Computed values

Within SCAN, Sr2BiTaO6 in Fm-3m is found to have a calculated band gap of 2.59 eV.